Computed values

rhombohedral W-Ru-Al compound W2RuAl3 (R-3m, no. 166) by r²SCAN → crystal density 10.59 g cm⁻³, ⟨dNN⟩ 2.530 angstrom, lattice parameter along the a axis 5.061 angstrom, c-axis length 11.66 angstrom, mean distance between the ruthenium site and the 6 closest atoms 2.431 angstrom
B2SbAs (Cm), +1% uniaxial strain along [100] by GGA-PBEsol → mean atomic volume 15.8 Å³ per atom